DFT results

## adsorbate-free Ru (0001) facet, P atom (bonded to 3 Cl, and to Ru of the surface) of intact adsorbed PCl3, coverage 0.99 per nm²
r²SCAN+rVV10 results
remark: at best metastable, as a reacted form is lower
minimum P–Cl bond length: 2.05 Å
largest bonded P–Cl distance: 2.21 Å
phosphorus–ruthenium bond distance to the surface: 2.13 Å
height z (z = 0 at the top heavy atom of the adsorbate-free surface): 2.1 Å